formula	symmetry	functional	remark	mean atomic volume [A^3/atom]
Au2HgSiSSe3	Cm	PET-MAD-S 1.6 (machine-learned potential)	-	24.9
Co1 Nb1 Pd1 Si2	I-4m2, tetragonal	HSE12	doubtful	14.1